Q: What does harmonic transition-state theory on r2SCAN+rVV10//rev-vdW-DF2 give for the reaction Ir(C2H4)2(acac)* → Ir(C2H4)(acac)* + C2H4* on Ir(211) precovered with 5.5 H per nm² (1.82 nm² cell, acac: acetylacetonate) (remark: the same calculation in rev-vdW-DF2 missed its lab check on clean surfaces' barriers; DFT didn't follow the whole path; may be too fast, as any rise to the separated fragments isn't counted)?
A: The log10 of the forward rate constant in s⁻¹ (200 °C) is 11.5, the log10 of the forward rate constant in s⁻¹ (300 °C) is 11.7, the log10 of the forward rate constant in s⁻¹ (400 °C) is 11.9 and the log10 of the reaction probability per collision from the gas (300 °C, if the layer doesn't block it) is 0.0.

Q: What does LAK ΔSCF on r2SCAN geometries give for an N atom (bonded to 3 Hf at 2.03 to 2.15 Å and 1 Ti at 2.14 Å; 0.1 Å from the defect's centre; 2.1 Å into the amorphous HfO2 from the electrode's outer plane) at an O vacancy (2.2 Å into the amorphous HfO2 from the electrode's outer plane) in a stack of non-crystalline HfO₂ confined between the (001) faces of two TiN electrodes (remark: atoms' shifts narrowly missed their lab check; one small model of the interface; the stack has a lower, rebuilt form; includes a wider rearrangement of the stack; atoms move off their sites)?
A: The core-level N 1s binding-energy shift (relative to the same atom without the defect) is -0.17 eV.